Calculated properties

Co5Ag2Cu (P3m1), (0001) plane strained biaxially by -1.5% / PBEsol / ε_zz (z normal to the (0001) plane) 1.053 %
MnTi2SnO6 (R3), (0001) plane strained biaxially by +0.5% / PBEsol / ε_zz (z normal to the (0001) plane) -0.593 %
ordered Ge0.125Si0.875 (R3m), (0001) plane strained biaxially by -1.5% / PBEsol / ε_zz (z normal to the (0001) plane) 0.696 %
TiPt4Te6Se4 (P3m1), (0001) plane strained biaxially by +2.4% / rev-vdW-DF2 / ε_zz (z normal to the (0001) plane) -3.024 %